First-principles data

Sc2Te3 in P-1, Zr substituting for Sc (site 2 of 5), 1 in 16 by PET-OMAD-S (machine-learned potential) -> substitution energy 0.74 eV
kesterite Cu2ZnSnSe4 in I-4, As substituting for Sn, 1 in 5 by r²SCAN+D3(BJ) -> substitution energy 1.60 eV
Al3 Zr2 in Fdd2, Ti_Zr, 1 of 12 replaced by DFT-LDA (remark: doubtful: it includes the strain energy of another functional's geometry) -> substitution energy 0.52 eV
Cu2 Ga1 Y4 Zn1 in R-3m, Ge_Ga, 1 of 4 replaced by HSE06 hybrid DFT -> substitution energy -0.57 eV
δ-Al3Ni2, Pt_Al (6-fold site), 1 of 18 replaced by PET-OMat-S (machine-learned potential) -> substitution energy 0.95 eV
MgLa2Zn3Ga4 in C222, Sn substituting for Ga (site 2 of 3), 1 in 12 by r2SCAN meta-GGA -> substitution energy 0.25 eV
Ni1 Si2 in I4/mmm, Co_Ni, -0.75% (001) epitaxial strain, dopant fraction 1/8 by WC (remark: doubtful: it includes the strain energy of another functional's geometry) -> substitution energy -0.73 eV
TaWSSe3 in P-3m1, I substituting for Se (site 2 of 3), 1 in 18 by MS-PBEl (remark: doubtful: it includes the strain energy of another functional's geometry) -> substitution energy 0.61 eV
S2 Se1 Te1 Zn4 in I-4, As_Se, 1 of 5 replaced by GAM (remark: doubtful: it includes the strain energy of another functional's geometry) -> substitution energy 2.03 eV
B3 Ca1 N6 Sr4 in Im-3m, O_N, 1 of 12 replaced by vdW-DF-cx (remark: doubtful: it includes the strain energy of another functional's geometry) -> substitution energy -2.21 eV
AlSb in F-43m, Re substituting for Al, 1 in 16 by DFT-LDA -> substitution energy 3.99 eV
4H-BaRuO3 in P63/mmc, Cs_Ba (site 1 of 2), 1 of 8 replaced by PET-MAD-S 1.6 (machine-learned potential) -> substitution energy 3.84 eV
Cs1 Sb1 Sn1 in P63mc, Bi_Sb, 1 of 8 replaced by MACE-MPA-0 (machine-learned potential) -> substitution energy 0.21 eV
beta-Li3PO4 in Pmn21, Br substituting for O (site 3 of 3), 1 in 16 by GGA-PBEsol -> substitution energy 6.20 eV
Ba3 Fe1 N3 in P63/m, O_N, 1 of 12 replaced by BLYP (remark: doubtful: it includes the strain energy of another functional's geometry) -> substitution energy -2.35 eV
Ag1 S1 Sb1 in Pnma, P_S, 1 of 8 replaced by SCAN+rVV10 (remark: doubtful: it includes the strain energy of another functional's geometry) -> substitution energy 1.04 eV